Computed values

r2SCAN+U and HSE06 gives perovskite sodium uranate(V) an ε_∞ of 4.15, a phonon contribution to the static permittivity of 13.2, an index of refraction (n) of 2.04, a Δn of 0.014, a reflectance in the transparent region below the gap of 0.116 and a high-frequency polarizability α_∞ of 8.63 Å³ per formula unit.
r2SCAN with spin–orbit coupling gives electrons in ZnIn2SnP4 in I-42m a thermopower S with 1e+18 carriers/cm³ at 900 K of -400 uV/K, a thermopower S with 1e+19 carriers/cm³ at 900 K of -233 uV/K and a thermopower S with 1e+20 carriers/cm³ at 900 K of -149 uV/K.
r2SCAN with spin–orbit coupling predicts that Sn2TeS6 in P-31m, #162 (remark: The undoped crystal's own electrons and holes change the coefficient by 10 μV/K or more up to 10¹⁸ per cm³ at 900 K, and the second set's often at heavier doping and lower temperature too. Those values hang on the gap, and on giving electrons and holes the same relaxation time. r2SCAN usually makes a gap too narrow. HSE06 gives these bands a gap of 1.36 eV) has an a-axis electrical conductivity per relaxation time σ/τ of the undoped material at 600 K of 0.00089 ×10¹⁸ per Ω m s, an a-axis electrical conductivity per relaxation time σ/τ of the undoped material at 900 K of 0.041 ×10¹⁸ per Ω m s, a c-axis electrical conductivity per relaxation time σ/τ of the undoped material at 600 K of 0.00059 ×10¹⁸ per Ω m s and a c-axis electrical conductivity per relaxation time σ/τ of the undoped material at 900 K of 0.020 ×10¹⁸ per Ω m s.
DFT (r2SCAN) predicts that K3MnCrO8 in R3m (remark: signs depend on the cell's orientation) has a lattice-mediated part of the Pockels coefficient r33 of 1.62 pm/V, a lattice-mediated part of the Pockels coefficient r13 of 0.82 pm/V, a lattice-mediated part of the Pockels coefficient r51 of -0.51 pm/V and a lattice-mediated part of the Pockels coefficient r22 of -0.59 pm/V.
DFT (r2SCAN) gives HgZn3S4 in P-43m a maximum phonon wavenumber of 328 cm-1, a highest long-wavelength LO phonon frequency ω_LO of 322 cm-1, a centroid of the phonon DOS of 195 cm-1, a Debye temperature from the first moment of the phonon density of states of 374 K, a width of the widest forbidden frequency range between phonon bands of 51 cm-1 and a ZPE of 36.3 meV atom⁻¹.
DFT (r2SCAN) gives Ca3Si9B36C in R3m (at 600 K) a median mean free path of heat-carrying phonons of 150 nm, a median group speed of heat-conducting phonon modes of 6.9 km/s and a median lifetime of heat-carrying phonons of 20 ps.
DFT (r2SCAN) predicts that BiInSe3 in R3m, #160 (remark: signs depend on the cell's orientation) has a nonlinear optical coefficient d33 of 60.6 pm/V, a nonlinear optical coefficient d22 of 35.8 pm/V and a nonlinear optical coefficient d31 of 22.3 pm/V.
r2SCAN with spin–orbit coupling gives MgCd2O3 in P-3m1, #164 (remark: The undoped crystal's own electrons and holes change the coefficient by 10 μV/K or more up to 10¹⁸ per cm³ at 900 K, and the second set's often at heavier doping and lower temperature too. Those values hang on the gap, and on giving electrons and holes the same relaxation time. r2SCAN usually makes a gap too narrow. HSE06 gives these bands a gap of 2.08 eV) an intrinsic electrical conductivity divided by the relaxation time at 900 K of 0.010 ×10¹⁸ per Ω m s.